[SG4] Al2 Ru1 (space group I4/mmm), uniaxial strain ∥ [001]: -0.5%: volume = 13.6 Å³/atom
[DFT-r2SCAN] Al1 V3 (space group Cmcm): volume = 13.7 Å³/atom
[PET-MAD-S 1.6+D3(BJ) (machine-learned potential)] Hf4 La1 O14 Y3 (space group R-3m), -1% equibiaxial strain in (0001): volume = 13.0 Å³/atom
[DFT-HSE06] Cu2 Mo1 (space group I4/mmm): elastic constant C13 = 150.4 GPa, elastic constant C33 = 210.8 GPa, elastic constant C44 = 107.9 GPa, Poisson's ratio (Hill average) = 0.342, longitudinal speed of sound in a polycrystal = 5.297 km/s, transverse speed of sound in a polycrystal = 2.596 km/s